TaNb (P4/nmm), P4/nmm ordering, 75% unlike pairs; PBE; density 12.50 g/cm³; mean distance to the nearest neighbour 2.863 Å; lattice constant a 3.316 Å; lattice constant c 13.24 Å